DFT results

When Pt (111) grown on LuN (100) is calculated with r2SCAN+rVV10 (remark: this method failed a lab check: work of separation), the work of separation (WoS) is 2.53 J/m2.
We ran r2SCAN+rVV10 on LuRh2 (110) grown on SrO (100), coincidence cell 2 (remark: this method failed a lab check: work of separation) and found that its work of separation (WoS) is 1.76 J/m2.
We ran r2SCAN+rVV10 on InTe (111) grown on MoN (11-20) and found that its work of separation (WoS) is 1.77 J/m2, its shortest interfacial contact distance is 2.32 angstrom and its contact potential across the interface is 0.0129 eV.
We ran r2SCAN+rVV10 on Cu2CdGeSe4 (001) grown on Li2Se (110) and found that its work of separation (WoS) is 0.461 J/m2, its shortest interfacial contact distance is 2.40 angstrom and its interface dipole (ID) is 0.215 eV.
We ran r2SCAN+rVV10 on In (110) grown on LiBr (100) (remark: this method failed a lab check: work of separation) and found that its work of separation (WoS) is 0.243 J/m2.
We ran r2SCAN+rVV10 on KYS2 (0001) grown on TlErS2 (0001) and found that its work of separation (WoS) is 1.06 J/m2, its shortest interfacial contact distance is 3.17 angstrom and its interface dipole (ID) is -3.10 eV.
We ran r2SCAN+rVV10 on hexagonal CdS (11-20) grown on rhombohedral Al2O3 (01-12), coincidence cell 3 and found that its work of separation (WoS) is 0.995 J/m2, its shortest interfacial contact distance is 2.27 angstrom and its interface dipole (ID) is 0.127 eV.
When Na2O (111) grown on Th3N4 (0001), coincidence cell 2 is calculated with r2SCAN+rVV10, the work of separation (WoS) is 0.545 J/m2, the shortest interfacial contact distance is 2.16 angstrom and the interface dipole (ID) is -1.57 eV.
We ran r2SCAN+rVV10 on P42/mnm SnO2(101) on R-3c Ba3W2O9(11-20) and found that its work of separation (WoS) is 0.935 J/m2, its shortest interfacial contact distance is 2.19 angstrom and its interface dipole (ID) is 2.91 eV.
When Ni3N (10-11) grown on cubic CuI (110) is calculated with r2SCAN+rVV10 (remark: this method failed a lab check: work of separation), the work of separation (WoS) is 1.65 J/m2.
When Fm-3m RbBr(100) on P4/mmm K2PtCl4(001) is calculated with r2SCAN+rVV10, the work of separation (WoS) is 0.211 J/m2, the shortest interfacial contact distance is 3.20 angstrom and the interface dipole (ID) is 0.712 eV.
We ran r2SCAN+rVV10 on R-3c Al2O3(01-12) on Pca21 ZrO2(110) and found that its work of separation (WoS) is 1.98 J/m2, its shortest interfacial contact distance is 1.81 angstrom and its interface dipole (ID) is 0.845 eV.